First-principles data

1. Pb₃S₂Br₂ (No. 12): DFT-PBEsol (remark: doubtful) orientationally averaged electronic relative permittivity ε_r,∞ 7.938, long-wavelength index of refraction (isotropic average) 2.817
2. Ca₂CdSeO₆ (No. 225): DFT-PBEsol (remark: doubtful) orientationally averaged electronic relative permittivity ε_r,∞ 4.633, long-wavelength index of refraction (isotropic average) 2.152